| Compound | Symmetry | Theory | Result |
|---|---|---|---|
| AuRbBr3 | C2/m, monoclinic | r2SCAN+rVV10 shifted to the HSE06 gap | onset of direct absorption at 10 per μm 1.11 eV |
| Mn2CuLiO6 | Cm, monoclinic | r2SCAN+U shifted to the HSE06 gap | onset of direct absorption at 10 per μm 2.69 eV; direct absorption at 589 nm 0.45 per μm |